DFT results

formula & case & functional & remark & initial-state Zn 1s binding-energy shift (relative to its element's mean in the defect-free film) [eV] & initial-state Zn 1s binding-energy shift (relative to the same atom without the defect) [eV] \\
\hline
amorphous indium-zinc oxide (1:5 In:Zn) & Zn atom (bonded to 4 O; to 5 O without the defect; 2.24 Å from the defect) at an O vacancy (charge +2; the missing O was bonded to 1 In and 3 Zn; nearest metals Zn at 2.2 Å, In at 2.3 Å, Zn at 2.3 Å, Zn at 2.5 Å and Zn at 3.3 Å) & r2SCAN & not checked against measurements; a learned potential made the glass; without the cell's charged background, about 0.2 eV higher per unit of positive charge; with the core hole its sign may differ & 0.27 & 0.68 \\
amorphous gallium-zinc oxide (1:2 Ga:Zn) & Zn atom (bonded to 4 O; 3.98 Å from the defect) at interstitial H (charge +1; as a hydroxyl; nearest metals Zn at 2.4 Å, Zn at 2.5 Å, Zn at 2.6 Å, Zn at 3.2 Å and Zn at 3.2 Å) & r2SCAN & not checked against measurements; a learned potential made the glass; without the cell's charged background, about 0.2 eV higher per unit of positive charge; with the core hole its sign may differ & -0.31 & -0.12 \\
amorphous gallium-zinc oxide (1:5 Ga:Zn) & Zn atom (bonded to 4 O; 3.08 Å from the defect) at an O vacancy holding one H (charge +1; as H on metal; the missing O was bonded to 4 Zn; nearest metals Zn at 1.9 Å, Zn at 2.0 Å, Zn at 2.0 Å, Zn at 2.4 Å and Zn at 3.1 Å) & r2SCAN & not checked against measurements; a learned potential made the glass; without the cell's charged background, about 0.2 eV higher per unit of positive charge; with the core hole its sign may differ & -0.63 & 0.06 \\
amorphous InGaZnO$_{4}$ & Zn atom (bonded to 5 O; 3.87 Å from the defect) at an O vacancy (charge +2; the missing O was bonded to 1 In, 1 Ga and 2 Zn; nearest metals Zn at 1.9 Å, Ga at 2.0 Å, Zn at 2.4 Å, In at 2.5 Å and Ga at 3.2 Å) & r2SCAN & not checked against measurements; a learned potential made the glass; without the cell's charged background, about 0.2 eV higher per unit of positive charge; with the core hole its sign may differ & 0.00 & -0.01 \\